Calculated properties

Crystal	Space group	experiment	Functional	Bulk modulus [GPa]
Au2SnTe3	Imm2, no. 44	-	PET-MAD-S 1.6 (machine-learned potential)	49
diamond cubic silicon	-	bulk modulus = 99 GPa (experimental reference value)	PET-OMAD-S (machine-learned potential)	88
Cd2Zn2S3Te	P3m1	-	Stillinger-Weber (force field)	84
WSSe	P-6m2, no. 187	-	PBE+D3(BJ)	62